DFT results

Q: What does rev-vdW-DF2//r2SCAN+rVV10 give for bare Al(100) (1.27 nm² cell)?
A: The WF is 4.44 eV.

Task: estimate the r2SCAN+rVV10 result for an inhibitor layer of diethyl disulfide (bound by Et2S2 → 2 C2H5S*) on clean (0001) surface of ruthenium (inhibitor coverage 0.6 nm⁻² (molecules), 1.57 nm² cell).
Answer: electron work function 4.04 eV

Task: estimate the r2SCAN+rVV10 result for Pt on free-standing divacancy graphene (adsorption configuration, supercell of 70 atoms excluding the adatom).
Answer: WF, atom side 4.71 eV

Q: What does rev-vdW-DF2 give for adsorbed AlCl on the (111) surface of iridium (periodic surface cell of 1.03 square nanometres)?
A: The work function at an adsorbate density of 1.0 nm⁻² is 5.93 eV, the q$_{Bader}$ per adsorbate (average, 1.0 nm⁻²) is 1.27 e, the work function at an adsorbate density of 7.8 nm⁻² is 5.10 eV, the q$_{Bader}$ per adsorbate (average, 7.8 nm⁻²) is 1.27 e, the work function at an adsorbate density of 8.7 nm⁻² is 5.27 eV and the q$_{Bader}$ per adsorbate (average, 8.7 nm⁻²) is 1.26 e.

Task: estimate the r2SCAN+rVV10 result for a coherent epitaxial Rh film on Au(110) (3-monolayer film) (remark: two layers have merged into one denser, buckled layer).
Answer: WF 5.01 eV, min. distance, first deposited layer to substrate gold atoms 2.74 Å, Bader charge per atom in the first layer 0.12 e, top-layer spin magnetic moment per atom (Hirshfeld, absolute value) 1.16 μB and first moment of the top layer's d-projected DOS relative to E$_F$ -1.82 eV

Q: What does PBEsol on rescaled r2SCAN geometries give for an isolated [111] wire in vacuum, 1.47 nm in diameter, of Au [#225] (periodic cell containing 69 atoms) (remark: this method missed its lab check on elements' work functions)?
A: The work function Φ is 5.04 eV.

Q: What does rev-vdW-DF2 give for an adlayer of atomic Mo on Mo/N-terminated β-Mo2N(001) (periodic surface cell of 1.08 square nanometres) (remark: at best metastable in rev-vdW-DF2)?
A: The work function at an adsorbate density of 20.4 nm⁻² is 4.12 eV and the q$_{Bader}$ per adsorbate (average, 20.4 nm⁻²) is 0.07 e.

Q: What does rev-vdW-DF2 give for H adatom layer on the Si-terminated (112) face of tetragonal-phase MoSi$_2$ (periodic surface cell of 1.24 square nanometres) (remark: the surface itself rearranges)?
A: The work function at an adsorbate density of 14.5 nm⁻² is 4.79 eV, the q$_{Bader}$ per adsorbate (average, 14.5 nm⁻²) is -0.56 e, the work function at an adsorbate density of 16.9 nm⁻² is 4.35 eV, the q$_{Bader}$ per adsorbate (average, 16.9 nm⁻²) is -0.54 e, the work function at an adsorbate density of 19.4 nm⁻² is 4.85 eV and the q$_{Bader}$ per adsorbate (average, 19.4 nm⁻²) is -0.55 e.

Task: estimate the r2SCAN+rVV10 result for Cu(111) slab, initially bare, with N surface coverage of 1.5 atoms per square nanometre (in-plane supercell area: 0.66 nm2) (remark: this method missed its lab check on level shifts).
Answer: WF 5.22 eV and shift in work function (ΔΦ) caused by the surface modification 0.28 eV

Q: What does r2SCAN+rVV10 give for a coherent epitaxial Ag film on Ru(0001) (3-monolayer film)?
A: The WF is 4.78 eV, the min. distance, first deposited layer to substrate ruthenium atoms is 2.88 Å, the Bader charge per atom in the first layer is -0.02 e, the top-layer spin magnetic moment per atom (Hirshfeld, absolute value) is 0.00 μB and the first moment of the top layer's d-projected DOS relative to E$_F$ is -4.63 eV.

Task: estimate the RPBE//r2SCAN+rVV10 result for W(110) slab, initially bare, with Cl surface coverage of 4.7 atoms per square nanometre (in-plane supercell area: 0.85 nm2) (remark: r2SCAN+rVV10 missed its lab check on level shifts).
Answer: WF 4.19 eV and shift in work function (ΔΦ) caused by the surface modification -0.45 eV

Task: estimate the r2SCAN+rVV10 result for pseudomorphic Pd on bare cubic TaN(100) (2 monolayers) (remark: includes a change of the substrate itself; a form with a torn or sheared substrate is lower; a soft, vacancy-free slab, unlike the real crystal; the slab's layers can slide, which moves energies by 0.2 eV).
Answer: WF 5.06 eV, min. distance, first deposited layer to substrate nitrogen atoms 2.18 Å, Bader charge per atom in the first layer -0.28 e, top-layer spin magnetic moment per atom (Hirshfeld, absolute value) 0.00 μB and first moment of the top layer's d-projected DOS relative to E$_F$ -1.34 eV